Simulation summary

Task: estimate the r²SCAN+rVV10 result for Dy2O3 (110) with a RuO2 (100) overlayer.
Answer: shortest distance across 1.92 Å and interface dipole 2.37 eV

Q: What does r²SCAN+rVV10 give for the Ir (001)/ilmenite-structured MgTiO3 (10−14) interface?
A: The spacing is 1.57 Å.